- Ra₂PtScO₆ (#225): r2SCAN size of the spin moment per platinum atom with spin-orbit interaction included 0.16 μB, net spin moment μS from a spin-orbit calculation 0.53 μB per formula unit